With transition-state theory on RPBE with PBEsol's prefactor, we obtain for a single Ti adatom on two layers of pseudomorphic Ti on Ta(110) (remark: not checked against measurements; the added element's arrangement is assumed) a per-path rate constant for hopping in the lowest-barrier direction at 25 °C of 4.4e+09 s⁻¹, a per-path rate constant for hopping in the lowest-barrier direction at 100 °C of 1.4e+10 s⁻¹ and a per-path rate constant for hopping in the lowest-barrier direction at 250 °C of 4.8e+10 s⁻¹.
With transition-state theory on r²SCAN+rVV10, we obtain for a single Cu adatom on one layer of pseudomorphic Rh on Ir(111) (remark: not checked against measurements; the program warned about an electronic state; the added element's arrangement is assumed) a per-path rate constant for hopping in the lowest-barrier direction at 25 °C of 1.4e+10 s⁻¹ and a per-path rate constant for hopping in the lowest-barrier direction at 100 °C of 3.7e+10 s⁻¹.
Calculations on a Ti adatom on Cu(100) with transition-state theory on RPBE with r²SCAN+rVV10's prefactor (remark: the same calculation in r2SCAN+rVV10 missed its lab check on barriers) yield a per-path rate constant for hopping in the lowest-barrier direction at 25 °C of 100000 s⁻¹, a per-path rate constant for hopping in the lowest-barrier direction at 100 °C of 3.3e+06 s⁻¹, a per-path rate constant for hopping in the lowest-barrier direction at 250 °C of 1.8e+08 s⁻¹ and a per-path rate constant for hopping in the lowest-barrier direction at 400 °C of 1.6e+09 s⁻¹.
Calculations on an individual copper adatom on a two-monolayer pseudomorphic tungsten film on Mo(110) with transition-state theory on RPBE with r²SCAN+rVV10's prefactor (remark: not checked against measurements; the added element's arrangement is assumed) yield a per-path rate constant for hopping in the lowest-barrier direction at 25 °C of 5.1e+07 s⁻¹, a per-path rate constant for hopping in the lowest-barrier direction at 100 °C of 3.6e+08 s⁻¹, a per-path rate constant for hopping in the lowest-barrier direction at 250 °C of 3.4e+09 s⁻¹ and a per-path rate constant for hopping in the lowest-barrier direction at 400 °C of 1.2e+10 s⁻¹.
With transition-state theory on RPBE with r²SCAN+rVV10's prefactor, we obtain for Ag/TiN(100) (single adatom, bare surface) (remark: the same calculation in r2SCAN+rVV10 missed its lab check on barriers; the program warned about an electronic state; only a scale, as the barrier is under 3 kT) a per-path rate constant for hopping in the lowest-barrier direction at 25 °C of 3e+11 s⁻¹, a per-path rate constant for hopping in the lowest-barrier direction at 100 °C of 4e+11 s⁻¹, a per-path rate constant for hopping in the lowest-barrier direction at 250 °C of 5.8e+11 s⁻¹ and a per-path rate constant for hopping in the lowest-barrier direction at 400 °C of 7e+11 s⁻¹.
With transition-state theory on RPBE with r²SCAN+rVV10's prefactor, we obtain for a single Cl adatom on Pt(111) (remark: the same calculation in r2SCAN+rVV10 missed its lab check on barriers) a per-path rate constant for hopping in the lowest-barrier direction at 25 °C of 1.8e+10 s⁻¹, a per-path rate constant for hopping in the lowest-barrier direction at 100 °C of 6.4e+10 s⁻¹ and a per-path rate constant for hopping in the lowest-barrier direction at 250 °C of 2.7e+11 s⁻¹.
Calculations on a single Cu adatom on Co(0001) with Mg in a quarter of its top layer with transition-state theory on RPBE (remark: not checked against measurements; the added element's arrangement is assumed) yield a per-path rate constant for hopping in the lowest-barrier direction at 25 °C of 1500 s⁻¹, a per-path rate constant for hopping in the lowest-barrier direction at 100 °C of 110000 s⁻¹, a per-path rate constant for hopping in the lowest-barrier direction at 250 °C of 1.5e+07 s⁻¹ and a per-path rate constant for hopping in the lowest-barrier direction at 400 °C of 2.3e+08 s⁻¹.
With transition-state theory on HSE06//r²SCAN+rVV10 with r²SCAN+rVV10's prefactor, we obtain for an isolated Ru adatom on clean β-Si₃N₄(0001) (remark: the same calculation in r2SCAN+rVV10 missed its lab check on barriers; assumes that the spin changes freely along the path; the surface is metastable, as it has a lower form) a per-path rate constant for hopping in the lowest-barrier direction at 25 °C of 9.2e-28 s⁻¹, a per-path rate constant for hopping in the lowest-barrier direction at 100 °C of 8.5e-20 s⁻¹, a per-path rate constant for hopping in the lowest-barrier direction at 250 °C of 1e-10 s⁻¹ and a per-path rate constant for hopping in the lowest-barrier direction at 400 °C of 1.1e-05 s⁻¹.
With transition-state theory on RPBE with r²SCAN+rVV10's prefactor, we obtain for a single Al adatom on Al(111) with Si in a quarter of its top layer (remark: not checked against measurements; the added element's arrangement is assumed) a per-path rate constant for hopping in the lowest-barrier direction at 25 °C of 1.2e+08 s⁻¹, a per-path rate constant for hopping in the lowest-barrier direction at 100 °C of 9.7e+08 s⁻¹, a per-path rate constant for hopping in the lowest-barrier direction at 250 °C of 1e+10 s⁻¹ and a per-path rate constant for hopping in the lowest-barrier direction at 400 °C of 3.7e+10 s⁻¹.
Calculations on a single Ru adatom on a 2-ML pseudomorphic Ir film on Ru(0001) with transition-state theory on r²SCAN+rVV10 (remark: not checked against measurements; the program warned about an electronic state; functionals disagree on its spin; the added element's arrangement is assumed) yield a per-path rate constant for hopping in the lowest-barrier direction at 25 °C of 2e+07 s⁻¹, a per-path rate constant for hopping in the lowest-barrier direction at 100 °C of 2.1e+08 s⁻¹, a per-path rate constant for hopping in the lowest-barrier direction at 250 °C of 3.2e+09 s⁻¹ and a per-path rate constant for hopping in the lowest-barrier direction at 400 °C of 1.4e+10 s⁻¹.
Calculations on a single Ru adatom on bare GaAs(110) with transition-state theory on rev-vdW-DF2 with r²SCAN+rVV10's prefactor (remark: the same calculation in r2SCAN+rVV10 missed its lab check on barriers; it lies within the top layers, so is no ordinary adatom; assumes that the spin changes freely along the path; functionals disagree on its spin) yield a per-path rate constant for hopping in the lowest-barrier direction at 25 °C of 4.1e-05 s⁻¹, a per-path rate constant for hopping in the lowest-barrier direction at 100 °C of 0.096 s⁻¹, a per-path rate constant for hopping in the lowest-barrier direction at 250 °C of 660 s⁻¹ and a per-path rate constant for hopping in the lowest-barrier direction at 400 °C of 88000 s⁻¹.
With transition-state theory on PBEsol with r²SCAN+rVV10's prefactor, we obtain for atomic S on single-layer graphene (isolated adatom) (remark: the same calculation in r2SCAN+rVV10 missed its lab check on barriers) a per-path rate constant for hopping in the lowest-barrier direction at 25 °C of 3.8e+06 s⁻¹, a per-path rate constant for hopping in the lowest-barrier direction at 100 °C of 8e+07 s⁻¹, a per-path rate constant for hopping in the lowest-barrier direction at 250 °C of 2.7e+09 s⁻¹ and a per-path rate constant for hopping in the lowest-barrier direction at 400 °C of 1.9e+10 s⁻¹.
Calculations on a single N adatom on bare θ-TaN(0001), ending in Ta with transition-state theory on r²SCAN+rVV10 with rev-vdW-DF2's prefactor (remark: this method missed its lab check on barriers; the slab's magnetism may be an artefact) yield a per-path rate constant for hopping in the lowest-barrier direction at 25 °C of 140000 s⁻¹, a per-path rate constant for hopping in the lowest-barrier direction at 100 °C of 5.3e+06 s⁻¹, a per-path rate constant for hopping in the lowest-barrier direction at 250 °C of 3.3e+08 s⁻¹ and a per-path rate constant for hopping in the lowest-barrier direction at 400 °C of 3.3e+09 s⁻¹.
With transition-state theory on RPBE with r²SCAN+rVV10's prefactor, we obtain for a single F adatom on W(110) (remark: the same calculation in r2SCAN+rVV10 missed its lab check on barriers) a per-path rate constant for hopping in the lowest-barrier direction at 25 °C of 4.7e+09 s⁻¹, a per-path rate constant for hopping in the lowest-barrier direction at 100 °C of 1.7e+10 s⁻¹ and a per-path rate constant for hopping in the lowest-barrier direction at 250 °C of 7.3e+10 s⁻¹.
Calculations on Rh/RuAl(110) (single adatom, bare surface) with transition-state theory on RPBE with rev-vdW-DF2's prefactor (remark: the same calculation in r2SCAN+rVV10 missed its lab check on barriers) yield a per-path rate constant for hopping in the lowest-barrier direction at 25 °C of 22000 s⁻¹, a per-path rate constant for hopping in the lowest-barrier direction at 100 °C of 770000 s⁻¹, a per-path rate constant for hopping in the lowest-barrier direction at 250 °C of 4.4e+07 s⁻¹ and a per-path rate constant for hopping in the lowest-barrier direction at 400 °C of 4.2e+08 s⁻¹.
With transition-state theory on RPBE with PBEsol's prefactor, we obtain for a single Rh adatom on Rh(111) with Ir in a quarter of its top layer (remark: not checked against measurements; the added element's arrangement is assumed) a per-path rate constant for hopping in the lowest-barrier direction at 25 °C of 200000 s⁻¹, a per-path rate constant for hopping in the lowest-barrier direction at 100 °C of 5.3e+06 s⁻¹, a per-path rate constant for hopping in the lowest-barrier direction at 250 °C of 2.2e+08 s⁻¹ and a per-path rate constant for hopping in the lowest-barrier direction at 400 °C of 1.8e+09 s⁻¹.
Calculations on a Bi adatom on Ag(111) with transition-state theory on PBEsol with r²SCAN+rVV10's prefactor (remark: the same calculation in r2SCAN+rVV10 missed its lab check on barriers; only a scale, as the barrier is under 3 kT) yield a per-path rate constant for hopping in the lowest-barrier direction at 25 °C of 1e+11 s⁻¹, a per-path rate constant for hopping in the lowest-barrier direction at 100 °C of 1.7e+11 s⁻¹, a per-path rate constant for hopping in the lowest-barrier direction at 250 °C of 2.9e+11 s⁻¹ and a per-path rate constant for hopping in the lowest-barrier direction at 400 °C of 4e+11 s⁻¹.
Calculations on a N adatom on Ti(0001) with transition-state theory on r²SCAN+rVV10 with PBEsol's prefactor (remark: this method missed its lab check on barriers) yield a per-path rate constant for hopping in the lowest-barrier direction at 25 °C of 220000 s⁻¹, a per-path rate constant for hopping in the lowest-barrier direction at 100 °C of 7.6e+06 s⁻¹, a per-path rate constant for hopping in the lowest-barrier direction at 250 °C of 4.2e+08 s⁻¹ and a per-path rate constant for hopping in the lowest-barrier direction at 400 °C of 4e+09 s⁻¹.
With transition-state theory on HSE06//r²SCAN+rVV10 with r²SCAN+rVV10's prefactor, we obtain for a single Ni adatom on Si(100)-(2×1), with one H on each dimer atom (remark: the same calculation in r2SCAN+rVV10 missed its lab check on barriers; the adatom is metastable, as it's lower once it enters or rearranges the surface; it lies within the top layers, so is no ordinary adatom) a per-path rate constant for hopping in the lowest-barrier direction at 25 °C of 1e-07 s⁻¹, a per-path rate constant for hopping in the lowest-barrier direction at 100 °C of 0.0011 s⁻¹, a per-path rate constant for hopping in the lowest-barrier direction at 250 °C of 46 s⁻¹ and a per-path rate constant for hopping in the lowest-barrier direction at 400 °C of 17000 s⁻¹.
Calculations on Ru/GaN(101̄0) (single adatom, bare surface) with transition-state theory on rev-vdW-DF2 with r²SCAN+rVV10's prefactor (remark: the same calculation in r2SCAN+rVV10 missed its lab check on barriers) yield a per-path rate constant for hopping in the lowest-barrier direction at 25 °C of 3.9e+07 s⁻¹, a per-path rate constant for hopping in the lowest-barrier direction at 100 °C of 3.4e+08 s⁻¹, a per-path rate constant for hopping in the lowest-barrier direction at 250 °C of 3.9e+09 s⁻¹ and a per-path rate constant for hopping in the lowest-barrier direction at 400 °C of 1.5e+10 s⁻¹.
With transition-state theory on RPBE, we obtain for N/ZrN(100) (single adatom, bare surface) (remark: the same calculation in r2SCAN+rVV10 missed its lab check on barriers; the program warned about an electronic state; the prefactor is assumed, and may be tenfold off) a per-path rate constant for hopping in the lowest-barrier direction at 25 °C of 940 s⁻¹, a per-path rate constant for hopping in the lowest-barrier direction at 100 °C of 110000 s⁻¹, a per-path rate constant for hopping in the lowest-barrier direction at 250 °C of 2.8e+07 s⁻¹ and a per-path rate constant for hopping in the lowest-barrier direction at 400 °C of 6.3e+08 s⁻¹.
With transition-state theory on r²SCAN+rVV10, we obtain for a single Ir adatom on bare NiSi(010), in the setting Pnma, whose b is the shortest axis (remark: this method missed its lab check on barriers; the adatom is metastable, as it's lower once it enters or rearranges the surface; probably depends on the cell's size; the thin slab distorts; the surface is metastable, as it has a lower form) a per-path rate constant for hopping in the lowest-barrier direction at 25 °C of 4.2e-19 s⁻¹, a per-path rate constant for hopping in the lowest-barrier direction at 100 °C of 7e-13 s⁻¹, a per-path rate constant for hopping in the lowest-barrier direction at 250 °C of 8.7e-06 s⁻¹ and a per-path rate constant for hopping in the lowest-barrier direction at 400 °C of 0.074 s⁻¹.